Task: estimate the r²SCAN result for EuAg4In8 [I4/mmm].
Answer: volume scaling exponent of the magnetic moment 0.00 and bulk modulus B 59.9 GPa

Task: estimate the r²SCAN result for Co2AuTe4 [Fd-3m].
Answer: mean atoms-in-molecules (AIM) charge on Co 0.16 e, mean atoms-in-molecules (AIM) charge on Au -0.31 e and mean atoms-in-molecules (AIM) charge on Te 0.00 e